Calculations on a wurtzite Al0.67Sc0.33N(0001) thin-film capacitor with its top and bottom Mo(110) electrodes shorted together (8 cation planes thick, ordered alloy with zigzag chains of the rarer cation, bcc Mo strained to fit the film, abrupt single-domain model, polarized from bottom to top, with one N moved from the film's outermost layer into the electrode at the bottom interface, one per 83 Å², neutral cell) with PBEsol on r2SCAN+rVV10 geometries (remark: not checked against measurements; includes a change in the film far from the defect; includes a slide or shear of the stack) yield a N transfer energy from the film into the electrode of 1.16 eV.